Calculated properties

crystal	symmetry	case	functional	remark	result
HfWO4	Cmmm	(010) surface, 14.0 Å film	r2SCAN meta-GGA	doubtful: it includes the strain energy of another functional's geometry	surface energy σ 0.96 J m⁻²
Mg$_2$SiGeO$_6$	R3	In substituting for Si, site fraction 1/4	r2SCAN meta-GGA	-	total spin moment m$_s$ of the cell 0.999 Bohr magnetons; largest atomic spin magnetic moment 0.084 Bohr magnetons